crystal  space group  case  functional  calculated smallest direct gap [eV]  measured
ScCd2BiO6  R3  on the lattice of ScZn2BiO6  DFT (LDA)  1.616  -
Lu2Zr2O7  C2/m  -  DFT-PBEsol  4.276  -
HfZrTi2S8  P3m1  -2% uniaxial strain along [11-20]  HISS  1.608  -
wurtzite beryllium selenide  -  +1.5% biaxial strain parallel to (11$\bar{2}$0)  DD-r2SCANH  5.456  unstrained BeSe (zincblende, F-43m): smallest direct gap = 5.5 eV (direct gap at zone centre)
BaRbSb  P4/nmm, #129  -  SCAN  1.302  -
potassium aluminate  C2, #5  -  hybrid DFT (HSE06)  5.040  -
Br3F  Cmc21  at 6 GPa  DD-r2SCANH  3.093  -
AuCsMgS$_{2}$  Cmme, #67  -  hybrid DFT (HSE06)  3.041  -